Calculated properties

| compound | system | functional | C-Al distance at the transition state (a bond that the reaction forms) [Å] | Si-F distance at the transition state (a bond that the reaction forms) [Å] | Si-C distance at the transition state (a bond that the reaction breaks) [Å] | F-Al distance at the transition state (a bond that the reaction breaks) [Å] | lower bound on the transition state's imaginary frequency [cm-1] |
|---|---|---|---|---|---|---|---|
| fluorinated (0001)-oriented alpha-phase Al₂O₃, fluorine areal density 15.3×10¹⁴ cm⁻² | ligand transfer F* + Si(CH3)4 → CH3* + SiF(CH3)3, which hands CH3 to a top Al atom (originally bonded to 3 O and 3 F), 1.37 nm² supercell | r²SCAN+rVV10 | 1.95 | 2.27 | 2.78 | 1.70 | 200 |